Crystal  Symmetry  Case  Theory  Remark  Energy of formation [eV]
Sn3CuZr5  P6_3/mcm  neutral vacant Sn site, 36-site supercell, all Δμ = 0 relative to the elemental phases  r2SCAN  -  4.1
CsCl  Cmmm  neutral vacant Cl site, -3% biaxial (110) strain, 32-atom supercell, Cl-rich conditions  LDA  -  4.8
CaZrNb2O8  C2  neutral O vacancy (site 3 of 4), 24-atom cell, from the pure elements  PBE  -  5.6
CoAl2  P-3m1  neutral Co vacancy, 27-atom cell, Al-rich  rSCAN  doubtful: it includes the strain energy of another functional's geometry  1.0
AlBAsSb  R3m  neutral antisite Al on the B sublattice, 28-site supercell, all Δμ = 0 relative to the elemental phases  PBE  -  -2.3
Zn2HgMg2Te5  Cm  neutral Mg self-interstitial, 30-site supercell, all Δμ = 0 relative to the elemental phases  PBEsol  doubtful: it includes the strain energy of another functional's geometry  0.4
h-Al2Ti  -  neutral antisite Ti on the Al sublattice (site 1 of 3), Ti-rich case, periodic cell with 36 atoms  SevenNet-l3i5 (machine-learned potential)  -  -0.5
Sn3ZrO8  Immm  neutral vacant O site (site 1 of 3), 24-site supercell, all Δμ = 0 relative to the elemental phases  r2SCAN  -  4.9
Ni2Th  Fd-3m  neutral vacant Th site, Th-rich case, periodic cell with 24 atoms  LDA  doubtful: it includes the strain energy of another functional's geometry  -0.7
ordered Mg0.5Zn0.5O  R-3m  neutral antisite Mg on the Zn sublattice, 32-site supercell, all Δμ = 0 relative to the elemental phases  TPSS  doubtful: it includes the strain energy of another functional's geometry  -2.9
AlInNSb  R3m  neutral vacant Sb site, 28-site supercell, all Δμ = 0 relative to the elemental phases  r2SCAN  -  0.8
Si2CGe  R3m  neutral antisite C on the Ge sublattice, 28-site supercell, all Δμ = 0 relative to the elemental phases  PBE+D3  -  -0.7